DFT results

bare Si(100), with buckled dimers (p(2×2)), one impact of a neutral 25 eV Cl atom, incident along the normal, on a line that passes 1.79 Å from Si at the top and 0.84 Å from Si 1.4 Å below the top, slab at 0 K, depths below the host's highest atom, negative above it by r²SCAN molecular dynamics (remark: one trajectory, not a mean) -> shortest projectile–atom distance in the 32.5 fs snapshot 1.60 Å, shortest projectile–atom distance in the 33.5 fs snapshot 1.60 Å, shortest projectile–atom distance in the 62.6 fs snapshot 2.08 Å, shortest projectile–atom distance in the 143.9 fs snapshot 2.51 Å, shortest projectile–atom distance in the 282.7 fs snapshot 2.28 Å, shortest projectile–atom distance in the 378.7 fs snapshot 2.26 Å